The etch step HCl(g) → Cl (on 1 Ti) + H (on 1 O) (HCl splitting its H-Cl bond, starting over Ti and O) on clean anatase TiO$_2$(101) (lateral cell area of 1.16 nm²) was studied in ωB97M-V//r²SCAN+rVV10 (remark: not checked against measurements), where its activation energy from the adsorbed state equals 0.12 eV, its transition state energy with respect to the separated reactants equals -0.41 eV and its reverse activation energy equals 0.62 eV.
The reaction OH* + BuSH → SBu* + H2O (BuSH = butanethiol) on a-HfO$_2$ with a surface OH coverage of 6.7 per nm² (lateral cell area: 1.19 nm²) was studied in ωB97M-V//r²SCAN+rVV10 (remark: r2SCAN+rVV10 missed its lab check on barriers; a lower path may exist; one patch of a glass that a learned potential made), where its activation barrier from the adsorbed state equals 0.65 eV and its E$_{TS}$ relative to the separated reactants equals -0.52 eV.
The reaction H* + H* → H2(g) (recombinative desorption) with one atom from each of two neighbouring top atoms that aren't dimerised (SiH-H and SiH-H) on H-covered Ge(001)-2×1, with its top layer of Si (2.56 nm² slab cell) was studied in RPBE//r²SCAN+rVV10 (remark: r2SCAN+rVV10 missed its lab check on barriers; a lower path may exist), where its activation energy E$_a$ equals 2.55 eV and its E$_a$,rev (from adsorbed products) equals 2.59 eV.
Within r²SCAN+rVV10, the reaction C6H4N3* + H2O → benzotriazole + OH* at a full inhibitor layer of benzotriazole (bound by benzotriazole + OH* → C6H4N3* + H2O; 2.1 per nm²) on a-SiO$_2$ with a surface OH coverage of 4.1 per nm² (lateral cell area: 1.45 nm²) (remark: this method missed its lab check on layers' densities and losses; a higher saddle may lie on the way; one patch of a glass that a learned potential made; the slab has a lower form) is found to have an activation barrier from the adsorbed state of 0.67 eV and an E$_{TS}$ relative to the separated reactants of -0.06 eV.